Simulation summary

Within HLE17, VO2At [Cmcm] (on the lattice of TaO2At) is found to have a density of states within about 0.2 eV of the Fermi level of 0.555 states/eV per atom.

tetragonal RuSc4Mg3 [P4/mmm, #123] was studied in LDA, where its density of states within about 0.2 eV of the Fermi level equals 0.864 states/eV per atom.

orthorhombic RuTaN2 [Pmm2, #25] was studied in BLYP, where its density of states within about 0.2 eV of the Fermi level equals 0.340 states/eV per atom and its mean Fermi velocity equals 4.403 10⁵ m/s.

YScCTe [P63mc] (on the lattice of YScCSe) was studied in mBEEF, where its density of states within about 0.2 eV of the Fermi level equals 0.118 states/eV per atom.

tetragonal CoFeSrSi2 [I-4m2, #119] (+2.25% isotropic strain within the (001) plane) was studied in LDA, where its density of states within about 0.2 eV of the Fermi level equals 0.576 states/eV per atom.

Within AM05+SOC, tetragonal AgScMg4 [P4/mmm, #123] is found to have a density of states within about 0.2 eV of the Fermi level of 0.710 states/eV per atom.

Within SCAN, tetragonal Hf3C2N [I4/mmm, #139] is found to have a density of states within about 0.2 eV of the Fermi level of 0.182 states/eV per atom.

trigonal Ga3InP2Sb2 [P3m1, #156] (lattice parameters set to InAl3P2Sb2 values) was studied in PBEsol, where its density of states within about 0.2 eV of the Fermi level equals 0.047 states/eV per atom.